Calculated properties

1. LiY2C3O9F (P-6m2): r2SCAN (remark: doubtful) effective mass of electrons 1.82 m0
2. CdKO₂Rb (I4mm, no. 107): AK13 effective mass of electrons 1.55 m0